bare (100)-oriented copper surface, ordered monolayer of the phosphonic acid C8H19O3P (R-PO(OH)2 → RPO3H* + ½ H2, R = octyl), coverage 3.94 molecules nm⁻², 1 per surface cell; optB88-vdW on rev-vdW-DF2 geometries (remark: not checked against measurements); reaction energy per molecule (from the uncoated surface and the gas, negative if favourable): -2.58 eV